Calculated properties

Within PET-MAD-S 1.6 (machine-learned potential), monoclinic Cd3O2Cl2 [#14] is found to have a V/N of 19 A^3/atom. orthorhombic Ba3O [#67] was studied in SevenNet-0 (machine-learned potential) (remark: doubtful: it relaxed to a cell whose proportions differ from the given one's by over 8%), where its V/N equals 51 A^3/atom. Within rVV10, monoclinic Sn3ZrSe8 [#10] is found to have a V/N of 27 A^3/atom. monoclinic ZrHfSSe3 [#8] was studied in rev-vdW-DF2, where its V/N equals 25 A^3/atom.